First-principles data

1. orthorhombic Sn2SiHfO8 (space group Pmmm, #47): MACE-MPA-0 (machine-learned potential) (remark: doubtful: the cell and its end members may not have kept one structure) ΔH_mix relative to Sn3HfO8 (Pmmm) and Si3HfO8 (Pmmm) 87.47 meV atom⁻¹